Simulation summary

Compound, Space group, Case, measured, Method, Remark, Result
Ge2S3Se, Cm, -, -, HSE06+D3(BJ), -, calculated band gap 2.72 eV
PbCdS2, "P3m1, trigonal", at p = 0.5 GPa, -, WC, -, calculated min. direct gap 1.738 eV
Ti2Ru, "P-3m1, trigonal", -, -, rVV10, -, calculated band gap 0.00 eV
Au9AgIn2, "I4/mmm, tetragonal", "ordered, space group I4/mmm, 67% unlike pairs", -, r²SCAN, -, mass density 16.12 g/cm³; average nearest-neighbor distance ⟨dNN⟩ 2.932 Å; cell length a 5.871 Å; unit cell dimension c 25.23 Å
MgZrF6, Fm-3m, -, -, HISS, -, calculated band gap 10.41 eV
Sr2ZrTiO6, "P4/mmm, tetragonal", -, -, r²SCAN, doubtful, conduction-band effective mass 0.73 mₑ
CaPb2, "R-3m, rhombohedral", -, -, GGA-PBEsol, -, C13 23.12 GPa; C33 56.68 GPa; C44 24.79 GPa; Poisson's ratio from the Hill-averaged bulk and shear moduli 0.266; polycrystalline P-wave velocity 2.747 km/s; transverse acoustic velocity vT in polycrystalline form 1.550 km/s
BaAg2PbSSe3, "Cm, monoclinic", -, -, LDA, -, density of states within about 0.2 eV of the Fermi energy 0.548 states/eV per atom
YbCu2, "Fd-3m, cubic", same cell size and shape as YbPt2, -, GGA-PBEsol, 4f moments left out, magnetization M 0.00 Bohr magnetons per atom
In3PAs2, "I-4m2, tetragonal", -, -, r²SCAN, -, lowest ω_opt(Γ) (< 0 if imaginary) 54.02 1/cm
Fe2Ir2Pd3, "R3m, rhombohedral", -, -, r²SCAN, -, calculated band gap 0.00 eV
Zr4Rh4Sb3As, "P-43m, cubic", -, -, GGA-PBEsol, without LO-TO splitting, highest-frequency Γ mode without LO–TO splitting 234 1/cm
Mn4FeRu3Ni4Al4, "P-43m, cubic", -, -, MACE-MPA-0 (machine-learned potential), -, polycrystalline shear modulus in the Voigt-Reuss-Hill approximation 73.70 GPa; aggregate Young's modulus Y (VRH) 194.3 GPa; C11 222.9 GPa; C12 156.1 GPa; C44 124.2 GPa; Poisson's ratio from the Hill-averaged bulk and shear moduli 0.318
Ag5SbSe4, "C2/m, monoclinic", -, -, r²SCAN, -, mean bond length between the Se site and its 6 nearest neighbours 2.814 Å
MgB2SiN4, I-42m, -, -, GGA-PBEsol, doubtful, reciprocal of the direction-averaged inverse hole effective mass 1.798 mₑ
ZrPd5Zn, "P4/mmm, tetragonal", -, -, r²SCAN, -, density of states within about 0.2 eV of the Fermi energy 0.409 states/eV per atom; polycrystalline shear modulus in the Voigt-Reuss-Hill approximation 59.48 GPa; aggregate Young's modulus Y (VRH) 158.1 GPa; C11 221.4 GPa; C12 117.4 GPa; C13 128.4 GPa
MnFe4Co4Ni, "P4mm, tetragonal", -, -, OFR2, -, density of states within about 0.2 eV of the Fermi energy 1.072 states/eV per atom; spin polarization P close to the Fermi level -12.20 %; largest local magnetic moment (spin contribution) 2.514 μ_B
HgP2, "R3m, rhombohedral", -, -, optPBE-vdW, -, C33 23.07 GPa; C44 2.64 GPa; Poisson's ratio from the Hill-averaged bulk and shear moduli 0.260
RbKNaP, "P63mc, hexagonal", -, -, rSCAN, -, volume 32.2 Å³ per atom
VZr3S7Se, "P3m1, trigonal", -, -, SevenNet-l3i5 (machine-learned potential), doubtful: it includes the strain energy of another functional's geometry, formation energy from the elements -1.26 eV per atom
ScBiS3, "R3c, rhombohedral", "biaxial ε∥ = -2%, (0001) plane", -, r2SCAN+rVV10, -, conduction-band effective mass 0.66 mₑ
cadmium selenide, "P42/mnm, tetragonal", "biaxial ε∥ = +4.5%, (100) plane", unstrained CdSe (P63mc): density 5.66 g/cm³, HSE, -, unit cell dimension c 4.565 Å; mass density 5.105 g/cm³; average nearest-neighbor distance ⟨dNN⟩ 2.688 Å; shortest bond length from Cd to its first coordination sphere 2.688 Å; largest Cd–ligand distance in the first coordination shell 2.753 Å; strain component in the direction normal to (100) -6.641 %
In2ZnTe2, "P21/m, monoclinic", -, -, r²SCAN, -, density of states within about 0.2 eV of the Fermi energy 0.326 states/eV per atom
lead magnesium tungstate, "P21/c, monoclinic", -, -, r²SCAN, -, strong optical absorption onset E_onset at 10 μm⁻¹ 3.396 eV; optical reflectance for 589 nm light 21.33 %; index of refraction at 589 nm 2.716; k (589 nm) 0.000; index of refraction at 193 nm 2.198; k (193 nm) 1.388